Simulation summary

Calculations on Al3 Ga1 P3 Sb1 (Cm) with DFT-PBEsol (remark: doubtful: the gap is so narrow that the bands may be inverted) yield a hole conductivity effective mass (directional harmonic mean) of 0.306 m_0.
With r2SCAN+SOC, we obtain for TiTa2Mo3 (Cmm2) a cell volume per atom of 16.5 A^3/atom.